First-principles data

At the r2SCAN level, orthorhombic PbAg2GeO4 (No. 23) (under 12 GPa) shows a longest Ag–neighbour distance in the first coordination sphere of 2.252 Å and a (V − V0)/V0 of -9.775 %. At the r2SCAN level, orthorhombic W2CoAg (No. 25) (under 4 GPa) shows a longest Ag–neighbour distance in the first coordination sphere of 2.852 Å and a (V − V0)/V0 of -1.573 %. At the r2SCAN level, orthorhombic AgTiSnS4 (No. 74) (+1% [001] uniaxial strain) shows a longest Ag–neighbour distance in the first coordination sphere of 2.526 Å and a mean transverse normal strain of -0.411 %. At the r2SCAN level, monoclinic Pd4Ag5 (No. 12) (ε_biax = +1.5% in the (001) plane) shows a longest Ag–neighbour distance in the first coordination sphere of 2.891 Å and a lattice strain Δd/d0 of the (001) planes of -1.802 %.